Computed values

O_i near the a-HfO2/a-In3GaZn2O8 interface, 1.8 Å into the amorphous In3GaZn2O8 from interface 1, bonded to 1 Hf + 1 In + 1 O at charge +2, bonded to 2 Hf + 1 Zn at charge -2 by DFT-r2SCAN (remark: one site in one model; one charge is only metastable; the glass itself may hold the carrier; its depth differs with its charge; the same calculation in HSE06 missed its lab check) => +1/0 CTL referenced to the VBM of amorphous In3GaZn2O8 -0.48 eV
interstitial H near the interface of amorphous Al2O3 on amorphous In3GaZn2O8, 0.2 Å into the amorphous Al2O3 from interface 2, bonded to 1 O at charge +1, bonded to 1 Ga at charge -1 by HISS (remark: one site in one model; a metastable level in HSE06; the H stays a proton, with its electrons on the stack's own atoms; the same calculation in HSE06 missed its lab check) => 0/-1 CTL referenced to the VBM of amorphous In3GaZn2O8 2.69 eV